MgZnSc4Se8 (F-43m, cubic) by hybrid DFT (HSE06) -> calculated smallest direct gap 1.471 eV
Bi2Te3 (P-3m1, trigonal) by PBEsol+D3(BJ) -> mean electron effective mass 0.11 m_e; vs observed: Bi2Te3 (tetradymite, R-3m): electron mass 0.58 m_e (density-of-states)
LuIrFeB2 (I-4m2) by MACE-MPA-0 (machine-learned potential) -> volume 12.4 Å³/atom
CaSc2HfO6 (P-6m2, hexagonal) by DFT-PBEsol -> reflectance at 589 nm 14.69 %, refractive index at 589 nm 2.242, extinction coefficient at 589 nm 0.054, refractive index at 193 nm 2.405, extinction coefficient at 193 nm 1.409
Sc6Ru3Rh2 (Immm, orthorhombic) by hybrid DFT (HSE06) -> formation energy -0.83 eV/atom
SrLa2Nb2O9 (I4/mmm, tetragonal) by DFT-PBEsol (remark: doubtful) -> hole mass (harmonic mean over directions) 2.365 m_e
C6H14Te5 (C2, monoclinic), at 3 GPa by HSE06+D3 -> calculated smallest direct gap 3.062 eV, hole mass (harmonic mean over directions) 2.031 m_e
chlorothiazide (C7H6ClN3O4S2) (P1, triclinic), +0.5% biaxial strain in the (001) plane by DFT (LDA) (remark: doubtful) -> mean electron effective mass 4.94 m_e
C3BrN (P2_1/m, monoclinic), at 4 GPa by r2SCAN+D3(BJ) -> mean electron effective mass 0.77 m_e
Pd2Pt4Ge3 (Amm2, orthorhombic), -1% uniaxial strain along [010] by optB86b-vdW -> density of states within about 0.2 eV of the Fermi level 0.237 states/eV per atom
HfZrVSe6 (R3, rhombohedral) by DFT (LDA) -> density of states within about 0.2 eV of the Fermi level 0.533 states/eV per atom, spin polarisation near the Fermi level 76.19 %, largest spin moment on one atom 1.096 μB
TiNiB (P-3m1, trigonal) by DFT (r2SCAN) -> formation energy -0.46 eV/atom
CTe2 (Pa-3, cubic) by MS2 -> hole mass (harmonic mean over directions) 0.673 m_e
UIrSi2 (Immm) by MS1 -> density of states within about 0.4 eV of the Fermi level 0.965 states/eV per atom, spin polarisation near the Fermi level 58.19 %, largest spin moment on one atom 2.070 μB
LiNbIrAl (F-43m, cubic) by hybrid DFT (HSE06) -> mean electron effective mass 0.28 m_e
Ba3ZnP2O (P4/mmm), at 1.5 GPa by GW (G0W0@r2SCAN) -> calculated band gap 1.30 eV
ZnWO4 (I4_1/a, tetragonal) by hybrid DFT (HSE06) -> calculated smallest direct gap 3.826 eV, hole mass (harmonic mean over directions) 2.967 m_e
Gd2Sn2O7 (Fd-3m), +5.4% shear strain between [110] and [001] by SevenNet-l3i5 (machine-learned potential) -> energy relative to the unstrained cell 9.669 meV/atom, shear stress 4.249 GPa
SrPbF6 (R-3, rhombohedral) by rev-vdW-DF2 -> mean electron effective mass 0.68 m_e
Ba3Tb2O5Cl2 (I4/mmm, tetragonal), +2.4% biaxial strain in the (110) plane, other dimensions held by HSEsol -> net magnetic moment 1.00 μB/atom
LiB3S5 (P1, triclinic) by hybrid DFT (HSE06) -> volume 18.4 Å³/atom
Nb6C5N (P-31m, trigonal), -1% biaxial strain in the (0001) plane by DFT-PBEsol -> volume 10.7 Å³/atom
Mg6SnO8 (Fm-3m, cubic) by vdW-DF-cx -> Poisson's ratio (Hill average) 0.195, longitudinal speed of sound in a polycrystal 7.996 km/s, transverse speed of sound in a polycrystal 4.920 km/s, elastic Debye temperature 731.8 K
Sr2ZnPBi (Cmc2_1, orthorhombic), at 4 GPa by HSE12 -> calculated band gap 0.63 eV
PtAgRu6 (P4/mmm, tetragonal), on the lattice of PtAgCu6 by hybrid DFT (HSE06) -> calculated band gap 0.00 eV
NbAl6 (C2/m, monoclinic) by DFT-PBEsol -> volume 16.4 Å³/atom
Zr2PdCu (P4/mmm, tetragonal) by DFT (r2SCAN) -> volume 17.9 Å³/atom
PbHg2ZnTe4 (R3m, rhombohedral) by DFT (r2SCAN) -> hole mass (harmonic mean over directions) 0.218 m_e
Au8Pb2Sb (C2/m) by DFT (r2SCAN) -> volume 21.3 Å³/atom
KUCuS3 (Cmcm, orthorhombic), +1% uniaxial strain along [001] by hybrid DFT (HSE06) -> net magnetic moment 0.33 μB/atom
ordered Hf0.8Zr0.2Mn (P4/mmm, tetragonal), spins alternating (110) planes by DFT-PBEsol (remark: doubtful: the reference from which the result counts may be unsound) -> energy relative to the ferromagnetic start 2.42 meV per Mn atom
Ta3Zr2Fe2 (C2/m), -2.4% biaxial strain in the (001) plane by DFT (r2SCAN) -> lattice constant a 10.30 Å, lattice constant b 3.056 Å, lattice constant c 8.020 Å, density 11.64 g/cm³, mean distance to the nearest neighbour 2.478 Å, shortest distance from Zr to its first shell of neighbours 2.572 Å